{"compound": "Ta4W4TiRu", "space_group": "P-1, No. 2", "method": "rev-vdW-DF2", "remark": "doubtful: it includes the strain energy of another functional's geometry", "mixing energy relative to Ta2W2Ru and Ta2W2Ti in the C2/m structure [meV per atom]": -78.99}